Computed values

r2SCAN+rVV10 with HSE06 band edges predicts that the BN(0001) [P6₃/mmc]/CdS(101̄0) [P6₃mc] interface, lattice match 2 has a valence-band edge of the film above that of the substrate of -0.101 eV and a conduction-band edge of the film above that of the substrate of 3.22 eV.
r2SCAN+rVV10 with HSE06 band edges gives WSi₂(001) [I4/mmm]/GaP(110) [F4̄3m] (remark: this method failed a lab check: a barrier's change between two metals on one substrate) an n-SBH of 1.29 eV and a p-SBH of 0.926 eV.
r2SCAN+rVV10 predicts that Fddd TiGe2(111) on Pbcn W2C(111) has an interface separation energy of 3.43 J m-2, a shortest film–substrate distance of 2.55 Å and a ΔΦ (film relative to the substrate) of 0.0702 eV.
r2SCAN with HSE06 band edges gives a film of Hf₃Ta on a-HfO₂ (remark: a learned potential made the glass; doubtful) a p-SBH of 4.34 eV.
r2SCAN+rVV10 predicts that the Cs(110) [Im3̄m]/AlP(110) [F4̄3m] interface has a shortest film–substrate distance of 3.41 Å and an interfacial dipole of -2.30 eV.
r2SCAN+rVV10 gives Ca2SF2 (space group P-3m1) a shear modulus of 44 GPa and an E-modulus of 111 GPa.
r2SCAN+rVV10 with HSE06 band edges gives the YNiSb(110) [F4̄3m]/KBr(110) [Fm3̄m] interface, lattice match 3 a valence-band edge of the film above that of the substrate of 4.37 eV and a conduction-band edge of the film above that of the substrate of -0.748 eV.
r2SCAN+rVV10 predicts that Pm-3m ZrIr3(111) on R-3m Bi3Se4(0001) has an interface separation energy of 2.46 J m-2, a shortest film–substrate distance of 2.34 Å and a ΔΦ (film relative to the substrate) of 0.00517 eV.